{"compound": "Pca2₁ HfO2 with 6.25% La on cation sites, compensated by vacancies on 1.56% of O sites", "system": "(001) film at +2% biaxial strain, one quasi-random Hf30La2O63 cell", "method": "HSE06 on r2SCAN+rVV10 geometries", "remark": "not checked against measurements", "calculated energy gap (counting any defect levels) [eV]": 5.01}
{"compound": "aluminum-doped tetragonal ZrO2 (space group P42/nmc) with Al on 6.25% of its cation sites and compensating vacancies on 1.56% of its O sites", "system": "clamped to the polar phase's (111) plane at +2% biaxial strain, in its own lowest orientation, one quasi-random Zr30Al2O63 cell", "method": "DFT-LDA", "remark": "not checked against measurements; the tetragonal cell is distorted, and is tetragonal only on average", "calculated energy gap (counting any defect levels) [eV]": 3.89}
{"compound": "Ti-site-substituted SrTiO3 in the perovskite structure (1 Zr per 4 f.u.)", "system": "(001) film at -2% biaxial strain, space group P4", "method": "DD-PBE0 on r2SCAN+rVV10 geometries", "remark": "not checked against measurements; for one orientation of the dopants", "calculated energy gap [eV]": 3.73}
{"compound": "Hf0.5Zr0.5O2 + 6.25 at.% Y (cation basis), orthorhombic Pbca, antipolar, with 1.56% of O sites empty to balance the dopant charge", "system": "clamped to the polar phase's (001) plane at 0% biaxial strain, in its own lowest orientation, one quasi-random Hf15Zr15Y2O63 cell", "method": "DFT-LDA", "remark": "not checked against measurements", "calculated energy gap (counting any defect levels) [eV]": 3.47}
{"compound": "TiO2 in the rutile structure with Ga on 2 of the Ti sites and 1 O site left vacant in 8 formula units", "system": "lowest arrangement found, (001) film at +2% biaxial strain, space group P1", "method": "HSE06 on r2SCAN+rVV10 geometries", "remark": "not checked against measurements", "calculated energy gap [eV]": 3.72}
{"compound": "5-layer WSe2 slab with the stacking sequence AbA-BcB-CaC-AbA-BcB", "system": "sites lettered from the bottom, anions in capitals", "method": "rev-vdW-DF2", "remark": "not checked against measurements", "calculated energy gap [eV]": 1.02}
{"compound": "bilayer of α-In2Se3 (fourfold side down) on α-In2Se3 (fourfold side up) in AcBbA BaAcB stacking", "system": "sites lettered from the bottom, anions in capitals", "method": "rev-vdW-DF2 with spin-orbit coupling", "remark": "not checked against measurements", "calculated energy gap [eV]": 0.43}
{"compound": "HfO2:Ti (12.5 cat%) in the monoclinic P21/c phase", "system": "clamped to the polar phase's (001) plane at 0% biaxial strain, in its own lowest orientation, one quasi-random Hf28Ti4O64 cell", "method": "HSE06 on r2SCAN+rVV10 geometries", "remark": "not checked against measurements", "calculated energy gap (counting any defect levels) [eV]": 4.69}